## gaseous Sn(tBu)(NMe2)2, name: (tert-butyl)bis(dimethylamido)tin
ωB97M-V without VV10//ωB97X-D3(BJ) results
permanent electric dipole moment: 0.56 D

## HfCl$_{4}$ on alpha-cristobalite SiO$_{2}$(101) bearing 4.9 surface Cl per nm², associative (non-dissociative) adsorption at 0.61 nm⁻²
RPBE-D3//r2SCAN+rVV10 results
remark: not checked against measurements
adsorption energy (negative if bound): -0.25 eV